We ran DFT-r2SCAN on AgBa2Si3 (Fmmm, No. 69) and found that its 450 nm reflectance is 39 %, its 550 nm reflectance is 41 %, its 633 nm reflectance is 39 % and its 650 nm reflectance is 38 %.